Simulation summary

- Ti6Ni16Ge7 in Fm-3m: DFT-PBEsol density of states N(E) averaged over approximately E_F ± 0.4 eV 0.706 states/eV per atom